{"formula": "In2MgSeSTe2", "sg": "P1", "xc": "r2SCAN meta-GGA", "volume [A^3/atom]": 31.8}
{"formula": "MoZr4Ge3", "sg": "I4/mcm", "xc": "HSE06 hybrid DFT", "volume [A^3/atom]": 18.3}
{"formula": "TlAg2AsS4", "sg": "I222", "xc": "HSE06 hybrid DFT", "remark": "doubtful", "volume [A^3/atom]": 24.4}
{"formula": "ordered Si0.75Ge0.25O2", "sg": "P21212", "xc": "PET-OMat-S (machine-learned potential)", "volume [A^3/atom]": 15.3}
{"formula": "FePSe", "sg": "P21/c", "xc": "GGA-PBEsol", "volume [A^3/atom]": 14.1}
{"formula": "ScMg4Se5", "sg": "I4/mmm", "xc": "r2SCAN meta-GGA", "volume [A^3/atom]": 20.6}
{"formula": "Bi2Ba4S", "sg": "I4/mmm", "xc": "SOGGA", "volume [A^3/atom]": 42.6}
{"formula": "Cu2NiPt3Co2", "sg": "P-1", "xc": "GGA-PBEsol", "volume [A^3/atom]": 12.6}
{"formula": "Ni8PtCo4", "sg": "C2/m", "xc": "GGA-PBEsol", "volume [A^3/atom]": 10.8}
{"formula": "AlNa2F5", "sg": "C2/m", "xc": "GGA-PBEsol", "remark": "doubtful: it relaxed to a cell whose proportions differ from the given one's by over 8%", "volume [A^3/atom]": 12.3}
{"formula": "In3Se4", "sg": "Fd-3m", "xc": "GGA-PBEsol", "volume [A^3/atom]": 27.3}
{"formula": "Rb4K4Ag4AsP3", "sg": "Cm", "xc": "r2SCAN meta-GGA", "volume [A^3/atom]": 30.1}
{"formula": "Ag4Al3GaTe8", "sg": "P1", "xc": "HSE06 hybrid DFT", "volume [A^3/atom]": 30.5}
{"formula": "AsSeCl", "sg": "P3m1", "xc": "r2SCAN+D3(BJ)", "volume [A^3/atom]": 23.9}
{"formula": "PdRhFe", "sg": "P4/nmm", "xc": "GGA-PBEsol", "volume [A^3/atom]": 13.2}
{"formula": "Pt3SrSi2", "sg": "P63/mmc", "xc": "r2SCAN meta-GGA", "volume [A^3/atom]": 18.6}
{"formula": "Sn2ZrS4Se2", "sg": "C2/m", "xc": "HSE06+D3", "volume [A^3/atom]": 24.6}
{"formula": "RuTaTi4", "sg": "C2/m", "xc": "GGA-PBEsol", "volume [A^3/atom]": 15.8}
{"formula": "NpLi2Na2O5", "sg": "Cm", "xc": "GGA-PBEsol", "volume [A^3/atom]": 11.6}
{"formula": "PtTa2", "sg": "I4/mcm", "xc": "EAM (force field)", "volume [A^3/atom]": 17.8}
{"formula": "InAl2As3", "sg": "Cmc21", "xc": "DFT-LDA", "volume [A^3/atom]": 23.8}
{"formula": "Ag2MgGeSe4", "sg": "C2", "xc": "PET-MAD-S 1.6 (machine-learned potential)", "volume [A^3/atom]": 25.8}
{"formula": "InAl2P2Sb", "sg": "I-4m2", "xc": "GGA-PBEsol", "volume [A^3/atom]": 24.8}
{"formula": "Hf4Ti2Si3Ge", "sg": "Amm2", "xc": "SCAN+rVV10", "volume [A^3/atom]": 17.0}